[r2SCAN+rVV10] SiO₂(101) (α-cristobalite, 4.9 single silanols/nm²), band of the Si-O stretch of O bonded to two Si (mixed with the O-Si stretch of SiH3 bonded to O; one mode per cell) at the reacting site after the step O-H* + SiH3(NiPr2) → O-SiH3* + HNiPr2, in-plane cell area of 1.6 nm² (remark: the product may have lower forms): average interatomic distance in the bonds that stretch = 1.609 angstrom, Cartesian IFC between the bonded atoms in the bond direction = 27.3 eV/Å², fraction of the band's vibrational character from the assigned motion = 43 %
[r2SCAN+rVV10] hydroxylated monoclinic ZrO2(-111), with 4.5 bridging OH per nm², band of the O-H stretch of weakly hydrogen-bonded OH bonded to two Zr (one mode per cell) at the reacting site after the step O-H* + MoO2Cl2 → O-MoO2Cl* + HCl, 1.3 nm² cell (remark: the product may have lower forms): average interatomic distance in the bonds that stretch = 0.969 angstrom, Cartesian IFC between the bonded atoms in the bond direction = 46.3 eV/Å², H···O H-bond distance = 2.22 angstrom